First-principles data

| Crystal | Symmetry | Case | Functional | Remark | Result |
|---|---|---|---|---|---|
| LaPdSn | P-62m | +4.5% uniaxial strain along [11-20] | PBEsol+DMFT | - | maximum PM-phase persistent d-shell moment 0.016 μB; largest instantaneous d-shell magnetic moment 0.739 μB; quasiparticle mass renormalisation 1.006 |
| Ta<sub>2</sub>VPd<sub>9</sub> | P-3m1, #164 | - | PBEsol+DMFT | - | maximum PM-phase persistent d-shell moment 3.182 μB; largest instantaneous d-shell magnetic moment 3.365 μB |
| Mn3Pb | Fm-3m | - | PBEsol+DMFT | not the ground state | maximum PM-phase persistent d-shell moment 3.832 μB; largest instantaneous d-shell magnetic moment 3.925 μB |
| Mn2Co3Tl | Cmmm | on the lattice of Mn2Co3Al | PBEsol+DMFT | - | maximum PM-phase persistent d-shell moment 3.175 μB; largest instantaneous d-shell magnetic moment 3.411 μB |
| Ti4C2GeZn | P-6m2 | on the lattice of Ti4C2GeSn | PBEsol+DMFT | - | maximum PM-phase persistent d-shell moment 0.081 μB; largest instantaneous d-shell magnetic moment 1.567 μB; quasiparticle mass renormalisation 1.119 |
| NbIr | P4/mmm | -1.6% biaxial strain in the (110) plane | PBEsol+DMFT | - | maximum PM-phase persistent d-shell moment 0.069 μB; largest instantaneous d-shell magnetic moment 1.714 μB; quasiparticle mass renormalisation 1.074 |
| monoclinic wolframite scandium niobate | - | - | PBEsol+DMFT | - | maximum PM-phase persistent d-shell moment 0.014 μB; largest instantaneous d-shell magnetic moment 1.352 μB |
| LaCoSi2 | Cmcm | - | PBEsol+DMFT | - | maximum PM-phase persistent d-shell moment 0.327 μB; largest instantaneous d-shell magnetic moment 1.407 μB; quasiparticle mass renormalisation 1.506 |
| MnCo<sub>2</sub>Sn | Fm-3m, #225 | +1.12% shear strain between [110] and [001] | PBEsol+DMFT | - | maximum PM-phase persistent d-shell moment 3.564 μB; largest instantaneous d-shell magnetic moment 3.712 μB |
| Co3N | P-6m2 | - | PBEsol+DMFT | - | maximum PM-phase persistent d-shell moment 1.201 μB; largest instantaneous d-shell magnetic moment 1.752 μB; quasiparticle mass renormalisation 2.354 |
| C54 titanium disilicide | Fddd, #70 | - | PBEsol+DMFT | - | maximum PM-phase persistent d-shell moment 0.073 μB; largest instantaneous d-shell magnetic moment 1.638 μB; quasiparticle mass renormalisation 1.095 |
| Nb<sub>4</sub>N<sub>5</sub> | I4/m, #87 | - | PBEsol+DMFT | - | maximum PM-phase persistent d-shell moment 0.043 μB; largest instantaneous d-shell magnetic moment 1.551 μB; quasiparticle mass renormalisation 1.069 |